DFT results

1. AlBrCl3 adsorbed on Al-terminated Al3Ta(110): rev-vdW-DF2 closest Al(ads)–Ta(surf) contact 2.76 angstrom, shortest adsorbate-surface Al-Al bond length 2.94 angstrom, closest Br(ads)–Al(surf) contact 2.52 angstrom, closest Cl(ads)–Al(surf) contact 2.35 angstrom, Al–Br bond distance in the adsorbate 2.62 angstrom, maximum Al-Cl bond length within the adsorbate 2.44 angstrom